Ba2Sn3O8 (R-3m, rhombohedral) was studied in r2SCAN, where its net magnetic moment μ equals 0.00 Bohr magnetons per atom.
Within r²SCAN+rVV10, CdTe3 (Cc, monoclinic) is found to have a net magnetic moment μ of 0.00 Bohr magnetons per atom.
Within r2SCAN, Cs3VO4 (P21/m, monoclinic) is found to have a net magnetic moment μ of 0.00 Bohr magnetons per atom.
CaMo3O6 (Cm, monoclinic) was studied in r2SCAN, where its net magnetic moment μ equals 0.00 Bohr magnetons per atom.